Relaxed structures from a DFT study of the asymmetric 41.0° grain boundary (1 -11 7)/(3 -3 1) (Σ57) in fcc Cu

They can include metastable forms and reference structures, such as a clean host or a free molecule. Learned potentials proposed many of the starting structures, and made any amorphous part.

A form of the boundary (Cu218), relaxed in r2SCAN:
218
Lattice="7.5851 0 -0.0047 0 11.0209 -0.0059 3.6656 0.0237 30.3512" pbc="T T T"
Cu 5.689 2.755 0
Cu 1.877 8.249 0.002
Cu 1.482 1.593 0.282
Cu 5.274 7.103 0.282
Cu 4.84 0.439 0.55
Cu 1.048 5.95 0.55
Cu 4.424 4.777 0.797
Cu 0.632 10.287 0.798
Cu 0.216 3.621 1.105
Cu 4.008 9.131 1.105
Cu 3.573 2.472 1.37
Cu 7.365 7.982 1.37
Cu 6.953 1.302 1.633
Cu 3.16 6.812 1.633
Cu 2.751 0.146 1.916
Cu 6.543 5.657 1.916
Cu 2.299 4.498 2.199
Cu 6.092 10.008 2.199
Cu 5.696 3.329 2.451
Cu 1.903 8.84 2.451
Cu 1.473 2.173 2.771
Cu 5.265 7.683 2.771
Cu 4.844 1.03 3.021
Cu 1.051 6.541 3.021
Cu 4.431 5.325 3.193
Cu 0.639 10.836 3.193
Cu 7.786 4.217 3.589
Cu 3.993 9.728 3.589
Cu 3.579 3.05 3.828
Cu 7.371 8.56 3.828
Cu 6.934 1.875 4.065
Cu 3.142 7.386 4.066
Cu 2.795 0.739 4.39
Cu 6.588 6.249 4.39
Cu 2.253 5.111 4.694
Cu 6.046 10.621 4.694
Cu 5.733 3.828 4.953
Cu 1.94 9.338 4.953
Cu 1.432 2.839 5.264
Cu 5.225 8.349 5.264
Cu 0.705 0.404 5.465
Cu 4.498 5.914 5.464
Cu 4.812 1.555 5.617
Cu 1.02 7.066 5.617
Cu 3.645 3.679 6.172
Cu 7.575 4.769 6.209
Cu 7.437 9.189 6.173
Cu 3.782 10.279 6.21
Cu 7.024 2.119 6.546
Cu 3.232 7.63 6.546
Cu 2.651 1.44 6.867
Cu 6.444 6.95 6.867
Cu 2.129 5.425 7.247
Cu 5.921 10.936 7.247
Cu 4.581 5.499 7.699
Cu 8.373 11.01 7.699
Cu 5.708 3.434 8.018
Cu 1.915 8.944 8.017
Cu 8.352 3.43 8.122
Cu 4.559 8.94 8.122
Cu 3.229 3.437 8.436
Cu 7.021 8.948 8.436
Cu 4.432 1.327 8.746
Cu 8.225 6.837 8.746
Cu 6.952 1.481 9.01
Cu 3.16 6.992 9.01
Cu 1.935 1.471 9.189
Cu 5.728 6.982 9.189
Cu 6.925 4.881 9.685
Cu 3.132 10.391 9.685
Cu 1.875 4.954 9.814
Cu 5.667 10.465 9.814
Cu 4.423 4.937 9.985
Cu 8.215 10.447 9.985
Cu 5.62 2.868 10.568
Cu 1.828 8.379 10.568
Cu 8.172 2.933 10.661
Cu 4.379 8.443 10.66
Cu 3.13 2.905 10.77
Cu 6.923 8.415 10.77
Cu 4.355 0.849 11.395
Cu 8.147 6.359 11.395
Cu 1.853 0.872 11.547
Cu 6.896 0.894 11.492
Cu 3.104 6.405 11.492
Cu 5.646 6.382 11.547
Cu 6.876 4.342 12.253
Cu 1.836 4.373 12.309
Cu 3.084 9.852 12.253
Cu 5.628 9.883 12.309
Cu 4.368 4.35 12.357
Cu 8.16 9.861 12.357
Cu 5.61 2.313 13.088
Cu 8.154 2.337 13.132
Cu 1.818 7.824 13.088
Cu 4.362 7.848 13.132
Cu 3.098 2.319 13.155
Cu 6.891 7.829 13.155
Cu 4.349 0.284 13.913
Cu 8.141 5.794 13.914
Cu 1.827 0.293 13.963
Cu 6.887 0.305 13.961
Cu 3.094 5.815 13.961
Cu 5.619 5.804 13.963
Cu 6.877 3.764 14.744
Cu 3.084 9.275 14.744
Cu 1.829 3.783 14.782
Cu 4.352 3.774 14.775
Cu 5.622 9.294 14.782
Cu 8.145 9.285 14.775
Cu 3.087 1.744 15.578
Cu 5.61 1.734 15.571
Cu 8.148 1.754 15.609
Cu 9.403 7.245 15.571
Cu 4.355 7.264 15.61
Cu 6.88 7.254 15.578
Cu 3.091 5.234 16.44
Cu 5.613 5.225 16.39
Cu 8.138 5.213 16.393
Cu 4.346 10.724 16.393
Cu 6.883 10.745 16.44
Cu 9.405 10.736 16.39
Cu 4.341 3.199 17.198
Cu 6.87 3.181 17.222
Cu 3.078 8.691 17.222
Cu 8.134 8.71 17.198
Cu 9.414 3.205 17.265
Cu 5.622 8.715 17.265
Cu 5.604 1.145 18.044
Cu 3.072 1.168 17.996
Cu 6.864 6.678 17.996
Cu 9.396 6.656 18.044
Cu 8.148 1.176 18.1
Cu 4.356 6.686 18.1
Cu 5.586 4.646 18.806
Cu 9.379 10.157 18.806
Cu 8.129 4.624 18.862
Cu 4.336 10.134 18.862
Cu 3.085 4.669 18.958
Cu 6.877 10.18 18.958
Cu 4.31 2.613 19.583
Cu 8.102 8.123 19.583
Cu 6.853 2.585 19.693
Cu 3.06 8.095 19.693
Cu 9.405 2.65 19.786
Cu 5.612 8.16 19.786
Cu 3.017 0.582 20.368
Cu 6.809 6.092 20.368
Cu 5.565 0.564 20.539
Cu 9.357 6.074 20.539
Cu 8.1 0.637 20.668
Cu 4.308 6.148 20.668
Cu 5.504 4.047 21.165
Cu 9.297 9.557 21.164
Cu 8.072 4.037 21.344
Cu 4.28 9.547 21.343
Cu 3.007 4.191 21.608
Cu 6.8 9.701 21.607
Cu 4.211 2.081 21.917
Cu 8.003 7.591 21.918
Cu 6.673 2.088 22.231
Cu 2.88 7.599 22.231
Cu 9.317 2.085 22.336
Cu 5.525 7.594 22.336
Cu 2.859 0.019 22.654
Cu 6.652 5.529 22.655
Cu 5.311 0.093 23.106
Cu 9.103 5.603 23.106
Cu 4.788 4.079 23.487
Cu 8.581 9.589 23.487
Cu 8 3.399 23.807
Cu 4.208 8.909 23.807
Cu 7.45 0.749 24.144
Cu 3.657 6.259 24.144
Cu 3.795 1.839 24.181
Cu 7.587 7.35 24.181
Cu 10.212 3.962 24.737
Cu 6.42 9.473 24.736
Cu 6.734 5.114 24.889
Cu 10.527 10.625 24.889
Cu 6.007 2.679 25.09
Cu 9.8 8.189 25.09
Cu 9.292 1.69 25.401
Cu 5.499 7.201 25.401
Cu 5.186 0.407 25.659
Cu 8.979 5.917 25.659
Cu 4.644 4.779 25.964
Cu 8.437 10.29 25.963
Cu 8.09 3.643 26.288
Cu 4.298 9.153 26.288
Cu 3.861 2.468 26.525
Cu 7.653 7.979 26.525
Cu 7.239 1.301 26.764
Cu 3.446 6.811 26.764
Cu 10.593 0.193 27.161
Cu 6.801 5.703 27.161
Cu 10.181 4.487 27.333
Cu 6.388 9.998 27.332
Cu 5.967 3.345 27.582
Cu 9.759 8.856 27.582
Cu 9.329 2.189 27.903
Cu 5.536 7.699 27.903
Cu 5.14 1.02 28.154
Cu 8.933 6.531 28.154
Cu 4.689 5.372 28.437
Cu 8.481 10.882 28.437
Cu 8.072 4.216 28.72
Cu 4.279 9.727 28.72
Cu 3.867 3.046 28.984
Cu 7.659 8.557 28.984
Cu 7.224 1.897 29.249
Cu 11.016 7.408 29.249
Cu 10.6 0.741 29.556
Cu 6.808 6.252 29.556
Cu 10.184 5.079 29.803
Cu 6.392 10.589 29.803
Cu 5.958 3.925 30.071
Cu 9.75 9.436 30.071
